ruthenium aluminide (Pm-3m, #221), Iᵢ center, another low site, I takes a site of Al and pushes that atom out, I next to 7 Ru and 5 Al, host Al/Ru displaced off the lattice sites, 0.13 Å from the nearest ideal Al site / PBEsol on rescaled r2SCAN geometries (remark: not checked against measurements; the lowest interstitial has a host atom off its site, which may take a high barrier to reach; the small cell strains the interstitial, raising its energy) / E − E_ref (no ZPE, ref. = most stable site in r2SCAN, with I adjacent to 8 Ru + 5 Al and host Al moved off-lattice) 0.36 eV
hafnium nitride (Fm-3m, #225), Cᵢ center, non-ground-state site, C occupying an N site and displacing its N, CN 1 (N), host N off lattice sites, d = 0.01 Å to nearest ideal N site / RPBE on rescaled r2SCAN geometries (remark: not checked against measurements) / E − E_ref (no ZPE, ref. = most stable site in r2SCAN, with C adjacent to 6 Hf + 1 N and host N moved off-lattice) 0.03 eV